DFT results

Task: estimate the DFT-r2SCAN result for gallium titanium nitride (GaTi3N2) (space group P63/mmc, #194) (species: N2).
Answer: mean energy to give off all its N2 7.88 eV per molecule and mass that it can give off as N2 11.6 %